First-principles data

Within r2SCAN, monoclinic TiMoGe₄ (C2/m) is found to have an average DOS within approximately ±0.2 eV of the Fermi level of 0.336 states/eV per atom, a ħω_p (directional average) of 4.713 eV and a ρ0λ averaged over transport directions of 14.91 10⁻¹⁶ Ω m².

cubic YScZn₂ (Fm3̄m) was studied in LDA, where its average DOS within approximately ±0.2 eV of the Fermi level equals 1.094 states/eV per atom and its ⟨vF⟩ equals 2.657 10⁵ m/s.

Within PBEsol, ThCr2Si2-type LaNi₂As₂ (-0.75% biaxial strain in the (001) plane) is found to have an average DOS within approximately ±0.2 eV of the Fermi level of 0.450 states/eV per atom, an energy relative to the unstrained structure of 0.939 meV/atom and a ⟨σ∥⟩ (tension positive) of -1.178 GPa.

Within optB86b-vdW+U, tetragonal La₄Ag₂O (I4/mmm) is found to have an average DOS within approximately ±0.2 eV of the Fermi level of 0.857 states/eV per atom.